Computed values

W3MoSe8 (P-6m2), neutral Se vacancy by r2SCAN+rVV10 → M_tot(with vacancy) − M_tot(pristine) 0.00 μB
Cu2ZnGeTeS3 (P1) by r2SCAN+rVV10 → V/N 20 A^3/atom
Eu3InO (Pm-3m) by r2SCAN+rVV10 → calculated density 7.81 g/cm³, energy above the convex hull of competing phases -38 meV/atom, cohesive energy (E_coh) 4.10 eV per atom, DOS at the Fermi level 1.80 per eV per atom
AuCs₃Ge₄ (Pmmn) by r2SCAN+rVV10 → modulus of elasticity in shear 10 GPa, E 26 GPa
NbHfN₂ (P4/mmm) by r2SCAN+rVV10 → calculated density 11.20 g/cm³, energy above the convex hull of competing phases 127 meV/atom, cohesive energy (E_coh) 7.34 eV per atom, DOS at the Fermi level 0.42 per eV per atom
La8Hf15FeIr16 (P-4m2) by DFT-PBEsol → V/N 22 A^3/atom
NaPrO2 (I41/amd) by DFT-HSE06 (remark: 4f levels left out) → computed Eg 4.8 eV
Cr3Si-type Nb₃Sb by DFT-PBEsol → modulus of elasticity in shear 90 GPa, E 233 GPa
Pd5AlP (P4/mmm), (100) surface by DFT-r2SCAN → surface formation energy 1.6 J m-2
Ga₄Co₅Mn(112̄0) slab (R3̄m), slab: large by RPBE → RPBE ΔE_ads(*C) 1.73 eV
Ca2Mn2Ni15 (R-3m) by DFT-r2SCAN → max. atomic moment 3.73 μB, Js 0.79 T, absolute value of the spin polarization at EF 67 %, FM stabilisation energy against the most favourable competing order 18 meV per magnetic atom
GaPdZr₄(312) slab (I422) by DFT-r2SCAN → surface formation energy 1.8 J m-2
Cu₃Tb₈Te₁₆ (P1) by r2SCAN+rVV10 (remark: 4f moments left out) → net magnetization 0.0 Bohr magnetons per atom
Zn₁₅Ge₁₆AsP₃₂ (I4̄), spin polarisation off by DFT-r2SCAN → V/N 20 A^3/atom
orthorhombic Y2W3O12 (Pbcn) by DFT-HSE06 → computed smallest valence-to-conduction band separation at the same k-point 6.27 eV, calculated density 4.24 g/cm³, energy above the convex hull of competing phases -62 meV/atom; vs lab value: density 4.4 g/cm³
Sn₆MgBa₂ (P3̄m1) by DFT-r2SCAN → modulus of elasticity in shear 19 GPa, E 49 GPa